DFT results

orthorhombic Cu2ZnI2Cl2 in Cmm2 by LDA → harmonic mean of the directional hole effective masses 0.615 m_e, G_VRH 14.43 GPa, aggregate Young's modulus Y (VRH) 38.17 GPa, maximum zone-centre vibrational frequency of the computational cell 278.4 cm⁻¹, ν (Hill average) 0.323, polycrystalline longitudinal sound velocity 3.296 km s⁻¹
monoclinic In2Hf2O7 in C2/m by PBEsol → formation energy -2.58 eV/atom